Computed values

r2SCAN with a full core hole run on InGaZnO4 quenched into the amorphous state at 3 K ps⁻¹, O atom (neighbours Ga at 1.88 Å (which has 4 O), Ga at 2.00 Å (5 O), In at 2.18 Å (5 O), In at 2.28 Å (5 O); 2.24 Å from the defect) at an O vacancy (charge 0; the missing O was bonded to 3 In; nearest metals In at 1.7 Å, In at 2.1 Å, In at 2.4 Å, Ga at 2.9 Å and Ga at 3.5 Å), broadening of 1 eV, energy axis shifted so the ZnO peak matches experiment (remark: such values missed their lab check; a learned potential made the glass) finished: onset energy of the oxygen K-edge NEXAFS spectrum at the 0.25 Mb level = 531.98 eV, E_centroid (O K-edge XAS, 528–548 eV) = 538.59 eV, 1st peak energy in O K-XANES (of 4 peaks) = 534.3 eV, absorption peak position E_peak at the O K edge (peak 2 of 4) = 536.7 eV, energy position of peak 3 of 4 in the O K-edge absorption spectrum = 538.3 eV, location of the 4th of 4 maxima in the O K-edge absorption cross-section = 541.9 eV
RPBE run on HBr on clean IrO2(110), coverage 0.83 per nm², reacted: split into Br (on Ir) and H (on O), 1 Br-H bond opened (remark: the thin slab distorts) finished: shortest bond length between an Br atom of the adsorbate and an Ir atom of the surface = 2.47 angstrom
HSE06-D3(BJ)//r2SCAN+rVV10 run on (0001) surface of β-Si3N4 terminated by Cl (6.0 nm⁻²) and NH (6.0 nm⁻²), etch step (*N)2(*NH)SiCl + H2O(g) → (*N)2SiCl(OH)···*NH2 (H2O adding across the Si-N back bond (to *NH)), A_cell = 1.50 nm² (remark: r2SCAN+rVV10 missed its lab check on barriers; other bonds change too; the product isn't quite the equation's) finished: backward barrier = 1.54 eV
PBE0-D3(BJ)/SMD//B3LYP-D4 run on Ti–O bond cleavage in Ti(OH)F2-OTi(OH)3 (a cluster model of TiO2) by HF together with H3O⁺ in aqueous solution, 3 additional explicit water molecules, 1 M pre-associated etchant, alternative to the lowest pathway found, incoming group binds to the metal first (remark: this method missed its lab check; the metal has fewer neighbors than in many solids, so may react far more easily than its film; the metal may hold too few waters; ωB97M-V's barriers on metals are below measured ones; forms with a further bridge, which can be much lower, were left out) finished: Gibbs free energy of activation ΔG‡ at 25 °C for the greatest climb from the reactants or any previously reached minimum = 64.7 kJ/mol
r2SCAN ΔSCF run on amorphous 3:1:1 indium-gallium-zinc oxide, O atom (neighbours Ga at 1.86 Å (which has 4 O), Zn at 1.92 Å (4 O), In at 2.09 Å (6 O); 2.47 Å from the defect) at an O vacancy holding two H (charge 0; as two H on metals; the missing O was bonded to 1 In and 2 Ga; nearest metals Ga at 2.0 Å, Ga at 2.2 Å, In at 2.7 Å, In at 3.4 Å and In at 3.6 Å) (remark: not checked against measurements; a learned potential made the glass) finished: O 1s BE shift vs. mean O BE of the defect-free film = -0.23 eV
r2SCAN+rVV10 run on single Zr atom on freestanding monolayer 1H-MoSe2 with one Mo and three adjacent Se atoms removed from the upper face (remark: not checked against measurements; leaving the opening costs more) finished: activation energy for passing through the sheet from above, starting from the landing site = 1.20 eV, Eb(bottom→top) through the sheet, referenced to the landing site = 1.20 eV
r2SCAN+rVV10 run on tetragonal (P42/nmc) phase of HfO2 with cation-site Al on 6.25% of cation sites and anion-site H on 3.12% of anion sites, stress-free, Hf30Al2O62H2 SQS supercell, one configuration (remark: the tetragonal cell is distorted, and is tetragonal only on average; the cell is held, and may deform if free) finished: average Born effective charge of Al = 3.24 e, average Born effective charge of Hf = 5.17 e, average Born effective charge of O = -2.58 e, average Born effective charge of H = -0.95 e
r2SCAN on HSE06 geometries run on 4H-silicon carbide (P63mc, No. 186), titanium–fluorine defect pair (Ti_Si–F_i), 4H polytype, charge 0, spin 1/2, on the quasi-cubic site of Si, about Cs symmetry, nucleus: C with 4 Si at 1.86 to 1.89 Å, 3.89 Å from the atom with the most spin, mean of 2 alike (remark: this charge is never the stable one) finished: ∫(ρ↑ − ρ↓) dV over the atom's Voronoi cell = 0.011 electrons